## substitutional tin on an niobium site in a-NbN, averaged over sites
PBEsol on r²SCAN geometries results
remark: not checked against measurements; a learned potential made the glass; sites were chosen for an easy hop of the host's atom
jump barrier into an adjacent niobium vacancy: 0.72 eV